1. monoclinic zirconia [No. 14], interstitial N atom (Nᵢ), charge -1, on the O site with 3 Zr at 2.05 to 2.16 Å, atom: Zr with 1 N at 2.11 Å and 7 O at 2.12 to 2.32 Å, 2.1 Å from the defect: r²SCAN ΔSCF (remark: such values missed their lab check, which had only other elements) Zr 3d binding energy shift with respect to the pristine bulk -0.55 eV, initial-state contribution to the Zr 3d core-level shift relative to the perfect crystal -0.39 eV, screening contribution to the Zr 3d binding-energy shift with respect to the pristine crystal -0.16 eV